MnFe2Ni9 (space group No. 65), biaxially strained by +1.6% in the (001) plane
functional: GGA-PBEsol
longest distance from Mn to its first shell of neighbours: 2.533 Å
strain normal to the (001) plane: -1.847 %

orthorhombic dicobalt phosphide
functional: GGA-PBE
calculated band gap: 0.0 eV